Calculated properties

Formula	Symmetry	System	Theory	Substitution energy E_sub [eV]
wurtzite indium nitride	P6₃mc, No. 186	Si substitutional on N (Si_N), doped at 1 in 18, biaxially strained by -1.5% in the (0001) plane	SevenNet-l3i5 (machine-learned potential)	3.09
orthorhombic SnHf₂GeO₈	Immm, No. 71	Sc substitutional on Hf (Sc_Hf), sublattice concentration 1/6	PET-OMAD-S (machine-learned potential)	1.85